Computed values

* La4Sn3Y (#140), (101) slab, 11.1 Å film: DFT-HSE06 work function 3.1 eV
* CY2, film with its surfaces parallel to the (001) planes, about 8 Å thick, with Lu for the outermost Y: DFT-PBEsol work function 2.9 eV
* Al2CoHf, film with its surfaces parallel to the (001) planes, about 13 Å thick (on the ordered crystal's own axes), with Ga for the outermost Al: DFT-PBEsol work function 4.3 eV
* RuRh4 (I4/m), (001) surface, 7.5 Å film: mBEEF work function 5.1 eV
* Pd4W, film with its surfaces parallel to the (001) planes, about 8 Å thick, with Ni for the outermost Pd: DFT-HSE06 work function 4.6 eV
* RhNi3, (100) film, about 8 Å thick ({0001} on the underlying hexagonal axes), with Pd for the outermost Ni: MGGAC work function 5.2 eV
* Mg2TiAu3 (P4/mmm), (101) surface, 9.1 Å film: r2SCAN+D3(BJ)-ATM work function 3.9 eV
* Al5PRu6 (#71), (001) slab, 12.5 Å film: DFT-PBEsol work function 4.8 eV
* RhSc3 (#62), (010) slab, 8.4 Å film: vdW-DF2 work function 2.3 eV
* TaRu3 (R-3m), (0001) surface, 15.4 Å film: DFT-PBEsol work function 4.7 eV
* Ge2NiY (#63), (001) slab, 8.3 Å film: DFT-HSE06 work function 4.2 eV
* ZrNi3Zn2 (P-3m1), (10-10) surface, 10.8 Å film: DFT-r2SCAN work function 4.1 eV
* In3Ga2Sn2 (C2/m), (110) surface, 9.1 Å film: vdW-DF-C09 work function 3.8 eV
* La2NiGaSi2 (Imm2), (010) surface, 8.4 Å film: rMS-RPBEl work function 3.0 eV
* GeLa6S2Te3 (#12), (010) slab, 19.3 Å film: HISS work function 2.4 eV
* Zr2Ni2In (Cmmm), (110) surface, 11.3 Å film: r2SCAN+rVV10 work function 3.8 eV